Simulation summary

Task: estimate the r2SCAN+rVV10 with HSE06 band edges result for interstitial H in InAlTe3 in Cc (in the growth that favours it most).
Answer: formation energy at the VBM for charge state +1 0.62 eV, formation energy at the VBM for charge state -1 2.23 eV, formation energy at the VBM for charge state -2 4.40 eV and formation energy at the VBM for charge state -3 5.94 eV

Task: estimate the r2SCAN+rVV10 with HSE06 band edges result for a native O interstitial in SrBi2O4 in C2/m.
Answer: PL FWHM (300 K, hole capture, initial charge -1) 0.57 eV

Task: estimate the r2SCAN with HSE06 band edges result for the H interstitial in YSnF7 in P21/c.
Answer: zero-phonon transition energy for hole capture by the q = -1 defect 5.33 eV, reorganization energy for hole capture by the q = -1 defect 3.29 eV, emission maximum assuming radiative hole capture by a center of charge -1 2.04 eV and PL FWHM (300 K, hole capture, initial charge -1) 1.10 eV

Q: What does HSE06 give for substitutional O on the P site in zinc-blende GaP in F-43m?
A: The μ_spin(q = +1) is 0 μB, the μ_spin(q = 0) is 1 μB and the μ_spin(q = -1) is 0 μB.

Q: What does r2SCAN+rVV10 with HSE06 band edges give for substitutional F on the Se site in Ag2CdGeTe2Se2 in C2?
A: The transition level (-1/+1) above E_v is 0.55 eV and the transition level (-1/+1) below E_c is 0.25 eV.

Task: estimate the r2SCAN with HSE06 band edges result for N on O's site in Cd2BeO3 in Cmc21 (site 8b at 0.14 0.19 0.55).
Answer: number of unpaired electrons (q = +1) 2, number of unpaired electrons (q = 0) 1 and number of unpaired electrons (q = -1) 0.00

Q: What does r2SCAN give for ZrRhSi (100) in Pnma (terminated by Zr over Rh)?
A: The outward displacement of the outermost Zr atoms relative to the slab centre is -0.21 Å.

Q: What does HSE06 give for the Li vacancy in Li2CaGeO4 in I-42m (remark: further charges may be stable)?
A: The donor level (0/+1) above E_v is 0.61 eV, the donor level (0/+1) below E_c is 5.57 eV, the acceptor level (-1/0) above E_v is 0.83 eV and the acceptor level (-1/0) below E_c is 5.35 eV.

Q: What does r2SCAN with HSE06 band edges give for a vacancy in hexagonal-diamond Ge in P63/mmc (remark: In silicon so small a cell misses the pairing of the vacancy's bonds, so +1 comes out stable, which it isn't, and in r2SCAN the levels were 0.4 eV off)?
A: The acceptor level (-1/0) above E_v is 0.02 eV, the acceptor level (-1/0) below E_c is 0.37 eV, the double acceptor level (-2/-1) above E_v is 0.07 eV and the double acceptor level (-2/-1) below E_c is 0.31 eV.

Task: estimate the HSE06 result for the (103) surface of Ba3Fe2O6 in I4/mmm (ending in Ba over O, from the bulk band edges).
Answer: electron affinity χ 0.90 eV

Task: estimate the r2SCAN+rVV10 result for Mo and Se on each other's sites in 2H-MoSe2 in P63/mmc (charge: 0) (remark: ends as another defect, in which an exchanged atom lies far from the site that it was given).
Answer: formation energy of a close antisite pair 7.86 eV

Task: estimate the r2SCAN with HSE06 band edges result for substitutional C on the O site in MgSeO4 in Cmcm (Wyckoff site 8g, x = 0.25, y = 0.47, z = 0.25).
Answer: double donor level (+1/+2) above E_v 1.98 eV, double donor level (+1/+2) below E_c 3.36 eV, donor level (0/+1) above E_v 4.96 eV and donor level (0/+1) below E_c 0.38 eV

Q: What does r2SCAN with HSE06 band edges give for interstitial Sn in RbSn2(PO4)3 in R-3 (in the growth that favours it most) (remark: further charges may be stable)?
A: The formation energy at the VBM for charge state +4 is -5.74 eV, the formation energy at the VBM for charge state +3 is -4.70 eV, the formation energy at the VBM for charge state +2 is -3.79 eV, the formation energy at the VBM for charge state +1 is 0.38 eV and the formation energy at the VBM for charge state 0 is 3.52 eV.

Q: What does r2SCAN with HSE06 band edges give for substitutional N on the O site in SrGeTeO6 in P312?
A: The triple donor level (+2/+3) above E_v is 0.49 eV, the triple donor level (+2/+3) below E_c is 4.64 eV, the acceptor level (-1/0) above E_v is 3.14 eV and the acceptor level (-1/0) below E_c is 1.99 eV.

Q: What does r2SCAN give for Ba6Fe8S15 (100) in I4/m (terminated by half a plane of Ba over 2 S)?
A: The specific surface energy is 0.67 J/m².

Q: What does r2SCAN give for BaMg2F6 (100) in P4/mmm (terminated by half a plane of BaF2 over Mg2F4)?
A: The outward displacement of the outermost F atoms relative to the slab centre is -0.04 Å and the outward displacement of the outermost Ba atoms relative to the slab centre is -0.10 Å.

Q: What does r2SCAN+rVV10 with HSE06 band edges give for substitutional Sn on the In site in BiIn3Te6 in P21/m (2e (0.46, 0.25, 0.66), under optimal growth conditions for forming this defect) (remark: further charges may be stable)?
A: The defect formation enthalpy with the Fermi energy at midgap is -0.01 eV.

Q: What does HSE06 give for an O-on-F antisite in Sc(TeO3)F in Pnna (remark: further charges may be stable)?
A: The acceptor level (-1/0) above E_v is 0.73 eV and the acceptor level (-1/0) below E_c is 3.87 eV.

Q: What does HSE06 give for the (010) surface of Ca2GeS4 in Pnma (ending in half a plane of Ca over S, from the bulk band edges)?
A: The ionization potential is 6.38 eV.

Q: What does r2SCAN+rVV10 give for ordered CdTe0.75Se0.25 (010) in Pmm2 (terminated by CdSe over CdTe, from the bulk band edges)?
A: The electron affinity χ is 4.56 eV.

Task: estimate the r2SCAN result for BaCuN (100) in C2/c (terminated by half a plane of Cu over Ba).
Answer: electron work function 2.71 eV

Q: What does r2SCAN give for Sc5RuAl4 (100) in P4/mmm (terminated by RuAl3 (out of RuAl4) over 5 Sc)?
A: The electron work function is 4.11 eV.

Task: estimate the DD-RSH-CAM result for O vacancy in MgZnO2 in P3m1 (site 1a at 0 0 0.61) (remark: further charges may be stable).
Answer: double donor level (+1/+2) above E_v 3.39 eV, double donor level (+1/+2) below E_c 2.04 eV, donor level (0/+1) above E_v 3.43 eV and donor level (0/+1) below E_c 2.00 eV

Task: estimate the r2SCAN result for FePdTeO6 (100) in P42nm (terminated by O over 2 O, from the bulk band edges).
Answer: electron affinity χ 6.61 eV

Q: What does HSE06 give for interstitial Cd in CdZnSe2 in P-4m2 (remark: further charges may be stable)?
A: The double donor level (+1/+2) above E_v is 1.77 eV, the double donor level (+1/+2) below E_c is 0.07 eV, the donor level (0/+1) above E_v is 1.82 eV and the donor level (0/+1) below E_c is 0.02 eV.

Task: estimate the r2SCAN result for a random mixed crystal of Mo0.5Ni1.5B in I4/mcm.
Answer: formation energy per atom -0.19 eV/atom

Q: What does HSE06 give for the (001) surface of K3Zn2F7 in I4/mmm (ending in F over K, from the bulk band edges)?
A: The ionization potential is 6.97 eV.

Task: estimate the r2SCAN result for the (102) surface of MgCdZn2S4 in I-42m (ending in MgCdZn2S4 over MgCdZn2S4, from the bulk band edges).
Answer: ionization potential 6.43 eV

Q: What does HSE06 give for N on B's site in BN in F-43m?
A: The zero-phonon line for electron capture in charge state +1 is 2.96 eV, the d_FC (electron capture, initial charge state +1) is 0.98 eV, the mean phonon energy ħω for electron capture at q = +1 is 120 meV, the lower bound to the Huang-Rhys S factor for electron capture at a centre in charge state +1 is 8.2, the classical ΔE_b for nonradiative electron capture at charge +1 is 1.00 eV and the emission peak energy for radiative electron capture in charge state +1 is 1.98 eV.

Q: What does r2SCAN give for C15 ScIr2 (111) (terminated by half a plane of Ir over Sc)?
A: The half the trace of the surface stress tensor (tensile positive) is 2.4 N/m.

Q: What does r2SCAN+rVV10 give for K3P (10-10) in P63/mmc (terminated by half a plane of K over K2P, from the bulk band edges)?
A: The ionization potential is 2.09 eV.

Task: estimate the HSE06 result for ordered In0.125Ga0.875As (110) in F-43m (terminated by InGa3As4 over Ga4As4, from the bulk band edges).
Answer: electron affinity χ 4.17 eV